Within RPBE on r2SCAN geometries, Ag on N's site in MoN (space group Pnma) (rich limits set by the pure elements or spontaneous vacancies, ignoring other compounds) (remark: not checked against measurements; the perfect host can distort, which makes this less sure) is found to have a solution energy (Mo-rich, Ag from bulk Ag) of 6.45 eV and a solution energy (N-rich, Ag from bulk Ag) of 6.89 eV.
Within r2SCAN+rVV10//rev-vdW-DF2, the Rh(CH2CHCH2)3* + O* → Rh(CH2CHCH2)2(CH2CHCH)* + OH* step on the (211) surface of Rh (remark: the same calculation in rev-vdW-DF2 missed its lab check; the slab's lower magnetic state isn't used) is found to have an activation barrier from the separately adsorbed reactants of 1.35 eV.
AlH(CH3)F* on Al/Rh-terminated RhAl(110) was studied in r2SCAN+rVV10//rev-vdW-DF2 (remark: the same calculation in rev-vdW-DF2 missed its lab check), where its adsorption energy (negative if bound) equals -3.10 eV and its formation energy (against Al(s), CH4(g), HF(g) and H2(g)) equals -3.27 eV.
The reaction O-H* + O-Hf(OH)3* → (O)2Hf(OH)2* + H2O (condensation; following O-H* + HfCl4 → O-HfCl3* + HCl and then O-HfCl3* + H2O → O-HfCl2(OH)* + HCl and then O-HfCl2(OH)* + H2O → O-HfCl(OH)2* + HCl and then O-HfCl(OH)2* + H2O → O-Hf(OH)3* + HCl; the grafted Hf is bonded to two O and one OH of the surface) on monoclinic HfO2(-111) with hydroxyl coverages of 2.3 OH/nm² (terminal) and 2.3 OH/nm² (bridging) (surface supercell of 1.31 nm²) was studied in transition-state theory on rev-vdW-DF2//r2SCAN+rVV10 (remark: not checked against measurements; the products lie above the transition state), where its log10 of the rate constant of crossing the barrier in s⁻¹ (100 °C) equals 2.8, its log10 of the rate constant of crossing the barrier in s⁻¹ (200 °C) equals 4.9, its log10 of the rate constant of crossing the barrier in s⁻¹ (300 °C) equals 6.3 and its log10 of the rate constant of crossing the barrier in s⁻¹ (400 °C) equals 7.2.